Computed values

formula	case	method	remark	shortest edge of the pseudocubic cell [Å]	middle edge of the pseudocubic cell [Å]	longest edge of the pseudocubic cell [Å]
P21/c HfO₂	in-plane cell vectors of the polar phase's (011) plane scaled by -3% biaxial strain, own orientation of lowest energy	DFT-LDA	not checked against measurements	5.027	5.096	5.321
tetragonal (P42/nmc) phase of Hf₀.₅Zr₀.₅O₂ doped with La on 6.25% of cation sites, with 1.56% of the O sites vacant for charge compensation	0 GPa, Hf₁₅Zr₁₅La₂O₆₃ quasirandom supercell, single configuration	r²SCAN+rVV10	not checked against measurements; the tetragonal cell is distorted, and is tetragonal only on average	5.109	5.117	5.203
Zr-doped monoclinic HfO₂ (P21/c) with 25% of cation sites substituted	0 GPa, Hf₂₄Zr₈O₆₄ quasirandom supercell, single configuration	HSE06 hybrid DFT	-	5.133	5.180	5.307
Sn-doped monoclinic HfO₂ (P21/c) with 6.25% of cation sites substituted	film constrained in plane to the (111) net of the polar phase, biaxially strained by 0%, own lowest-energy orientation, alloy modeled by one Hf₃₀Sn₂O₆₄ SQS	DFT-LDA	not checked against measurements; the monoclinic phase is strongly distorted	5.007	5.122	5.338